With HSE06 + SOC, we obtain for holes in MgSO4 (Cmcm) a (PF/τ)_max (300 K) of 20 ×10¹⁰ W/(m K² s), a (PF/τ)_max (600 K) of 38 ×10¹⁰ W/(m K² s) and a (PF/τ)_max (900 K) of 46 ×10¹⁰ W/(m K² s). With HSE06 + SOC, we obtain for mobile holes (h⁺) in Ba2CuFO2 (R-3m, rhombohedral) (remark: The holes are so heavy that they may hop rather than move in bands, which the calculation assumes) a (PF/τ)_max (300 K) of 18 ×10¹⁰ W/(m K² s), a (PF/τ)_max (600 K) of 22 ×10¹⁰ W/(m K² s) and a (PF/τ)_max (900 K) of 22 ×10¹⁰ W/(m K² s).